Simulation summary

[r2SCAN+rVV10//rev-vdW-DF2] Mo(PhEt)2 adsorbed on Mo(110) precovered with 9.1 O per nm², 1.75 nm² cell, PhEt: ethylbenzene (remark: the same calculation in rev-vdW-DF2 missed its lab check on clean surfaces; includes a transfer of charge that depends on the cell, and is probably overstated; it binds differently on the clean surface): ΔE_ads relative to the clean surface (positive = weaker adsorption) = 0.47 eV
[optB88-vdW//rev-vdW-DF2] H2 adsorbed on Ru(0001) precovered with 1.3 cymene per nm², 1.59 nm² cell, cymene: p-cymene (remark: the same calculation in rev-vdW-DF2 missed its lab check on clean surfaces; an adsorbed state may be short-lived; it may split as it lands; the clean surface's cell may differ in width): ΔE_ads relative to the clean surface (positive = weaker adsorption) = 0.10 eV